Computed values

VTaGe (P4/nmm) by r2SCAN+SOC → calculated E_gap 0.00 eV
h-BN (P63/mmc), -0.75% uniaxial strain along [1-100] by GFN1-xTB (tight binding) → elastic strain energy 1.262 meV atom⁻¹, applied uniaxial stress (σ > 0 for tension) -5.796 GPa
AlIn5P4As2 (P3m1) by DFT-HSE06 (remark: doubtful: it includes the strain energy of another functional's geometry) → E_form -0.21 eV atom⁻¹
Zn3MgCd2Te6 (P1) by TASK → mh* (harmonic average over directions) 0.307 m_e
AgW (P4/nmm) by DFT (LDA) → volume per atom 16.0 Å³/atom
KAgF6 (R-3m), at 1.5 GPa by DFT-r2SCAN → volume per atom 14.0 Å³/atom
Al3PtIr2Ti3 (P-62m) by DFT-r2SCAN → average DOS within approximately ±0.2 eV of the Fermi level 0.260 states/eV per atom
HfAgZnIn (P4mm) by DFT-HSE06 → E_form -0.14 eV atom⁻¹
AuRb2Cs2IBr2 (Cmmm) by r2SCAN+D3(BJ) → E_form -1.60 eV atom⁻¹
AgMgLiTe2 (I-4m2) by DFT (LDA) → calculated E_gap 0.80 eV
Rb4H3Cl (Pm-3m) by DFT-r2SCAN → aggregate compressional wave velocity VP 3.147 km s⁻¹, transverse acoustic velocity vT in polycrystalline form 1.832 km s⁻¹, θD from the mean sound velocity 192.5 K
Ca3SeC3 (P-6m2), -2.25% uniaxial deformation along [0001] by WC → calculated minimum direct band gap 1.926 eV
HfGeP (P4/nmm) by PET-MAD-S 1.6 (machine-learned potential) → compression modulus 115 GPa
TaGeSi (Fdd2) by r2SCAN+rVV10 → volume per atom 15.3 Å³/atom
MoNb2 (I4/mmm) by DFT-PBEsol → average DOS within approximately ±0.2 eV of the Fermi level 0.872 states/eV per atom, mean Fermi velocity ⟨vF⟩ 5.631 10⁵ m/s, G_Hill 61.61 GPa, Young's modulus (Voigt–Reuss–Hill average) 168.4 GPa, elastic stiffness constant C11 357.7 GPa, elastic stiffness constant C12 146.2 GPa
In3AgAs2S2 (P-4m2) by rSCAN → E_form -0.47 eV atom⁻¹
In3Na2Br5 (C2/m) by DFT (LDA) → calculated E_gap 1.79 eV
Ag4CaP2 (Cmmm), under 5 GPa pressure by DFT-r2SCAN → volume per atom 17.5 Å³/atom
CuTiZr4 (P4/mmm) by PET-OMat-S (machine-learned potential) → volume per atom 20.3 Å³/atom
Ru2Si (Fm-3m) by HISS → lowest ω_opt(Γ) (< 0 if imaginary) 184.2 cm^-1
Fe3Ti2S4 (Cm) by PBEsol+DMFT → maximum dynamically screened moment of a d shell in the paramagnetic state 2.364 μB, maximum instantaneous local moment of a d shell 2.654 μB
TiTaNb2C2 (P3m1) by DFT-r2SCAN → calculated E_gap 0.00 eV
NbPt2SSe5 (P3m1) by rVV10 → elastic stiffness constant C33 36.98 GPa, elastic stiffness constant C44 18.74 GPa, VRH Poisson's ratio 0.257
WGaScO6 (P-31c) by MACE-MPA-0+D3(BJ) (machine-learned potential) → compression modulus 181 GPa
TiScN (P-6m2) by HISS+SOC → calculated E_gap 0.00 eV
Cs3H2I (P-3m1) by r2SCAN+rVV10 → volume per atom 38.7 Å³/atom
HfCuP (P-6m2) by MS-B86bl → average DOS within approximately ±0.2 eV of the Fermi level 0.096 states/eV per atom
AuPt2Mg3 (P4/mmm) by DFT-HSE06 → compression modulus 113 GPa
CaIr2Al3 (P4/mmm) by DFT-r2SCAN → volume per atom 16.4 Å³/atom
BeCs4Sb2 (R-3m) by BEEF-vdW → E_form -0.38 eV atom⁻¹
MnBaSO (P21/m) by DFT-PBEsol → θD from the mean sound velocity 324.9 K
AuInTe2 (I-42m) by DD-r2SCANH → calculated E_gap 1.98 eV